Calculated properties

## trigonal CoPtNi in P3m1
DFT (r2SCAN) results
remark: doubtful: it includes the strain energy of another functional's geometry
formation energy per atom: -0.01 eV atom⁻¹

## hexagonal Li₆CTe in P6̄m2
DFT (PBE) results
formation energy per atom: -0.13 eV atom⁻¹

## Ag3Au3Sn2 in P-6m2
DFT (r2SCAN) results
formation energy per atom: -0.01 eV atom⁻¹

## monoclinic W₃MoGeSi₇ in Pm
vdW-DF-cx results
remark: doubtful: it includes the strain energy of another functional's geometry
formation energy per atom: -0.36 eV atom⁻¹

## orthorhombic Ni₆Sn₂BiSb in Pmm2
DFT (PBEsol) results
formation energy per atom: -0.13 eV atom⁻¹

## monoclinic Hf₅TiN₆ in P2/m
PET-OMat-S (machine-learned potential) results
formation energy per atom: -1.80 eV atom⁻¹

## trigonal NbSiC₂ in P3m1
DFT (r2SCAN) results
remark: doubtful: it includes the strain energy of another functional's geometry
formation energy per atom: -0.08 eV atom⁻¹

## Ga2PAs in Ima2
MACE-MPA-0 (machine-learned potential) results
formation energy per atom: -0.39 eV atom⁻¹